Computed values

[r²SCAN (VASP, on a learned potential's structure)] H jump along Si(0)-Si(II)-O in model B of the Si(001)–SiO2 interface with a net charge of +1 (entry no. 20, Si-Si distance 2.36 Å, Si-O-Si angle 142°): formation energy referenced to the atom in crystalline Si and the host in the same charge state = -1.17 eV, hop reaction energy (EFS − EIS) = 0.247 eV, migration energy = 1.67 eV